DFT results

V6WMo [P4/mmm] | RPA@r2SCAN | heat of formation -0.04 eV atom⁻¹
Bi2GeO5 [Cmc21], +1% biaxial strain in the (100) plane | r²SCAN | calculated electronic band gap 2.85 eV; vs experiment: Bi2GeO5 (orthorhombic, Cmc21): optical gap = 3.35 eV (powder, nanostructure, from absorption edge near 370 nm, nanosheet microflowers, UV-vis diffuse reflectance)